With r2SCAN, we obtain for tetragonal Na2BeSiO4 (#82) a Debye average elastic wave velocity (vm) of 4.78 km/s, a maximum speed of sound in any direction of 8.62 km/s, a minimum sound velocity over all directions of 3.11 km/s, a longitudinal acoustic impedance of the polycrystalline aggregate of 22.6 MRayl and a Cahill–Watson–Pohl κL,min at room temperature of 1.44 W m⁻¹ K⁻¹.

With r2SCAN+rVV10, we obtain for KAu3S2 (P-3m1) a Debye average elastic wave velocity (vm) of 1.06 km/s, a maximum speed of sound in any direction of 2.09 km/s, a minimum sound velocity over all directions of 0.76 km/s, a longitudinal acoustic impedance of the polycrystalline aggregate of 15.2 MRayl and a Cahill–Watson–Pohl κL,min at room temperature of 0.25 W m⁻¹ K⁻¹.

Calculations on W2Mo2N3 (R3m) with PBEsol (remark: metallic, and in good metals electrons carry most of the heat) yield a Debye average elastic wave velocity (vm) of 4.27 km/s, a maximum speed of sound in any direction of 7.49 km/s, a minimum sound velocity over all directions of 3.46 km/s, a longitudinal acoustic impedance of the polycrystalline aggregate of 92.0 MRayl and a Cahill–Watson–Pohl κL,min at room temperature of 1.33 W m⁻¹ K⁻¹.

With r2SCAN, we obtain for cubic Cs2NaTlF6 (#225) a Debye average elastic wave velocity (vm) of 2.17 km/s, a maximum speed of sound in any direction of 3.51 km/s, a minimum sound velocity over all directions of 1.93 km/s, a longitudinal acoustic impedance of the polycrystalline aggregate of 19.4 MRayl and a Cahill–Watson–Pohl κL,min at room temperature of 0.57 W m⁻¹ K⁻¹.

Calculations on orthorhombic CuAlSnS4 (#74) with r2SCAN yield a Debye average elastic wave velocity (vm) of 3.58 km/s, a maximum speed of sound in any direction of 6.38 km/s, a minimum sound velocity over all directions of 2.55 km/s, a longitudinal acoustic impedance of the polycrystalline aggregate of 24.9 MRayl and a Cahill–Watson–Pohl κL,min at room temperature of 0.86 W m⁻¹ K⁻¹.

With r2SCAN, we obtain for orthorhombic BaZnAs2 (#44) a Debye average elastic wave velocity (vm) of 2.54 km/s, a maximum speed of sound in any direction of 4.51 km/s, a minimum sound velocity over all directions of 1.96 km/s, a longitudinal acoustic impedance of the polycrystalline aggregate of 22.9 MRayl and a Cahill–Watson–Pohl κL,min at room temperature of 0.53 W m⁻¹ K⁻¹.

With r2SCAN, we obtain for KLi(NO3)2 (R-3) a Debye average elastic wave velocity (vm) of 2.56 km/s, a maximum speed of sound in any direction of 5.67 km/s, a minimum sound velocity over all directions of 1.70 km/s, a longitudinal acoustic impedance of the polycrystalline aggregate of 10.3 MRayl and a Cahill–Watson–Pohl κL,min at room temperature of 0.88 W m⁻¹ K⁻¹.

With r2SCAN+rVV10, we obtain for orthorhombic BaCu2O3 (#65) a Debye average elastic wave velocity (vm) of 3.00 km/s, a maximum speed of sound in any direction of 6.87 km/s, a minimum sound velocity over all directions of 1.71 km/s, a longitudinal acoustic impedance of the polycrystalline aggregate of 31.1 MRayl and a Cahill–Watson–Pohl κL,min at room temperature of 0.90 W m⁻¹ K⁻¹.

With r2SCAN+rVV10, we obtain for monoclinic RaSrAt4 (#6) a Debye average elastic wave velocity (vm) of 1.15 km/s, a maximum speed of sound in any direction of 2.19 km/s, a minimum sound velocity over all directions of 0.87 km/s, a longitudinal acoustic impedance of the polycrystalline aggregate of 12.9 MRayl and a Cahill–Watson–Pohl κL,min at room temperature of 0.17 W m⁻¹ K⁻¹.

Calculations on tetragonal La3Y4Th4 (#139) with PBEsol (remark: metallic, and in good metals electrons carry most of the heat) yield a Debye average elastic wave velocity (vm) of 1.96 km/s, a maximum speed of sound in any direction of 3.33 km/s, a minimum sound velocity over all directions of 1.39 km/s, a longitudinal acoustic impedance of the polycrystalline aggregate of 25.0 MRayl and a Cahill–Watson–Pohl κL,min at room temperature of 0.36 W m⁻¹ K⁻¹.

With PBE, we obtain for monoclinic LaPtAu (#12) (remark: metallic, and in good metals electrons carry most of the heat) a Debye average elastic wave velocity (vm) of 1.44 km/s, a maximum speed of sound in any direction of 3.37 km/s, a minimum sound velocity over all directions of 0.84 km/s, a longitudinal acoustic impedance of the polycrystalline aggregate of 39.3 MRayl and a Cahill–Watson–Pohl κL,min at room temperature of 0.38 W m⁻¹ K⁻¹.

With r2SCAN+rVV10, we obtain for monoclinic RbScTiO4 (#11) a Debye average elastic wave velocity (vm) of 3.14 km/s, a maximum speed of sound in any direction of 8.19 km/s, a minimum sound velocity over all directions of 1.45 km/s, a longitudinal acoustic impedance of the polycrystalline aggregate of 22.4 MRayl and a Cahill–Watson–Pohl κL,min at room temperature of 0.98 W m⁻¹ K⁻¹.

With r2SCAN, we obtain for cubic Cs2NaInF6 (#225) a Debye average elastic wave velocity (vm) of 2.35 km/s, a maximum speed of sound in any direction of 3.84 km/s, a minimum sound velocity over all directions of 1.98 km/s, a longitudinal acoustic impedance of the polycrystalline aggregate of 18.5 MRayl and a Cahill–Watson–Pohl κL,min at room temperature of 0.62 W m⁻¹ K⁻¹.

Calculations on tetragonal UOs2Si2 (#139) with PBE (remark: metallic, and in good metals electrons carry most of the heat) yield a Debye average elastic wave velocity (vm) of 2.85 km/s, a maximum speed of sound in any direction of 5.09 km/s, a minimum sound velocity over all directions of 2.00 km/s, a longitudinal acoustic impedance of the polycrystalline aggregate of 64.6 MRayl and a Cahill–Watson–Pohl κL,min at room temperature of 0.78 W m⁻¹ K⁻¹.

With r2SCAN, we obtain for monoclinic Ti2TaC2 (#12) (remark: metallic, and in good metals electrons carry most of the heat) a Debye average elastic wave velocity (vm) of 4.51 km/s, a maximum speed of sound in any direction of 7.46 km/s, a minimum sound velocity over all directions of 3.35 km/s, a longitudinal acoustic impedance of the polycrystalline aggregate of 56.4 MRayl and a Cahill–Watson–Pohl κL,min at room temperature of 1.27 W m⁻¹ K⁻¹.

Calculations on cubic ZrMnIr2 (#225) with PBEsol (remark: metallic, and in good metals electrons carry most of the heat) yield a Debye average elastic wave velocity (vm) of 2.39 km/s, a maximum speed of sound in any direction of 5.13 km/s, a minimum sound velocity over all directions of 1.45 km/s, a longitudinal acoustic impedance of the polycrystalline aggregate of 65.7 MRayl and a Cahill–Watson–Pohl κL,min at room temperature of 0.74 W m⁻¹ K⁻¹.